Computed values

DFT-r2SCAN gives NbPd12Al3 (P4/mmm) a volume-normalized absorption cross section of a small nanosphere in water (400–700 nm) of 12 μm²/μm³ and a volume-normalized absorption cross section of a small nanosphere in water (700–1350 nm) of 3.2 μm²/μm³.
DFT-r2SCAN predicts that FeCoRh2 (P4/mmm) has a volume-normalized absorption cross section of a small nanosphere in water (400–700 nm) of 11 μm²/μm³ and a volume-normalized absorption cross section of a small nanosphere in water (700–1350 nm) of 4.5 μm²/μm³.
r2SCAN+rVV10 gives AgGe₄Te₅ (I4/mmm) a volume-normalized absorption cross section of a small nanosphere in water (400–700 nm) of 7.6 μm²/μm³ and a volume-normalized absorption cross section of a small nanosphere in water (700–1350 nm) of 1.7 μm²/μm³.
DFT-r2SCAN gives the La-Co-Ga compound La₂CoGa (Cmcm) a volume-normalized absorption cross section of a small nanosphere in water (400–700 nm) of 17 μm²/μm³ and a volume-normalized absorption cross section of a small nanosphere in water (700–1350 nm) of 4.7 μm²/μm³.
DFT-r2SCAN predicts that the Ag-Ga compound Ag₂Ga₇ (P3̄1m) has a volume-normalized absorption cross section of a small nanosphere in water (400–700 nm) of 5.0 μm²/μm³ and a volume-normalized absorption cross section of a small nanosphere in water (700–1350 nm) of 1.3 μm²/μm³.
DFT-r2SCAN gives the Y-Ni-Ga compound Y₄Ni₂Ga₅ (P2/m) a volume-normalized absorption cross section of a small nanosphere in water (400–700 nm) of 20 μm²/μm³ and a volume-normalized absorption cross section of a small nanosphere in water (700–1350 nm) of 5.0 μm²/μm³.
DFT-r2SCAN gives the In-Ga-Sn compound In₃Ga₄Sn (Pmmn) a volume-normalized absorption cross section of a small nanosphere in water (400–700 nm) of 4.7 μm²/μm³ and a volume-normalized absorption cross section of a small nanosphere in water (700–1350 nm) of 1.2 μm²/μm³.
DFT-r2SCAN gives Y2MgAg (Fm-3m) a volume-normalized absorption cross section of a small nanosphere in water (400–700 nm) of 23 μm²/μm³ and a volume-normalized absorption cross section of a small nanosphere in water (700–1350 nm) of 9.1 μm²/μm³.
DFT-r2SCAN gives the Sc-Zr-Ir compound Sc₂ZrIr (Pnma) a volume-normalized absorption cross section of a small nanosphere in water (400–700 nm) of 17 μm²/μm³ and a volume-normalized absorption cross section of a small nanosphere in water (700–1350 nm) of 5.1 μm²/μm³.
DFT-r2SCAN gives the yttrium iridium germanide YIr₂Ge₂ (I4/mmm) a volume-normalized absorption cross section of a small nanosphere in water (400–700 nm) of 16 μm²/μm³ and a volume-normalized absorption cross section of a small nanosphere in water (700–1350 nm) of 5.3 μm²/μm³.
DFT-r2SCAN predicts that ScTi3Sn2C2 (P3m1) has a volume-normalized absorption cross section of a small nanosphere in water (400–700 nm) of 13 μm²/μm³ and a volume-normalized absorption cross section of a small nanosphere in water (700–1350 nm) of 5.8 μm²/μm³.
DFT-r2SCAN gives the lanthanum palladium zinc germanide La₂PdZn₄Ge₃ (P4̄m2) a volume-normalized absorption cross section of a small nanosphere in water (400–700 nm) of 12 μm²/μm³ and a volume-normalized absorption cross section of a small nanosphere in water (700–1350 nm) of 4.7 μm²/μm³.
DFT-r2SCAN gives the La-Ag-Ga compound La₂AgGa₂ (C2/m) a volume-normalized absorption cross section of a small nanosphere in water (400–700 nm) of 20 μm²/μm³ and a volume-normalized absorption cross section of a small nanosphere in water (700–1350 nm) of 5.8 μm²/μm³.
DFT-r2SCAN gives the rhodium gallium boride Rh₆Ga₂B (Fm3̄m) a volume-normalized absorption cross section of a small nanosphere in water (400–700 nm) of 14 μm²/μm³ and a volume-normalized absorption cross section of a small nanosphere in water (700–1350 nm) of 4.5 μm²/μm³.
DFT-r2SCAN predicts that the Ca-Ag-Ga compound Ca₃Ag₄Ga₂ (C2/m) has a volume-normalized absorption cross section of a small nanosphere in water (400–700 nm) of 29 μm²/μm³ and a volume-normalized absorption cross section of a small nanosphere in water (700–1350 nm) of 5.1 μm²/μm³.
DFT-r2SCAN gives VRu3 (P63/mmc) a volume-normalized absorption cross section of a small nanosphere in water (400–700 nm) of 5.7 μm²/μm³ and a volume-normalized absorption cross section of a small nanosphere in water (700–1350 nm) of 2.8 μm²/μm³.